Calculated properties

## ZnCaO2 in P3121
HISS results
mean electron mass: 0.42 m_e

## AuGaTe2 in I-42d
HSE06 results
remark: doubtful: the gap is so narrow that the bands may be inverted
mean electron mass: 0.03 m_e

## AuBa2P in R-3m
PBEsol results
mean electron mass: 0.25 m_e

## ordered Hg0.5Mg0.5Se0.75Te0.25 in P-4m2
PBEsol results
remark: doubtful: the gap is so narrow that the bands may be inverted
mean electron mass: 0.04 m_e

## MgHgZn3Te5 in R3m
r2SCAN results
mean electron mass: 0.10 m_e

## RhSrNaF6 in P312
AM05 results
remark: doubtful
mean electron mass: 4.57 m_e

## MgPbZnSe3 in P3m1
SCAN results
mean electron mass: 0.62 m_e

## Ag2CaS2 in P-3m1
PBEsol results
mean electron mass: 0.15 m_e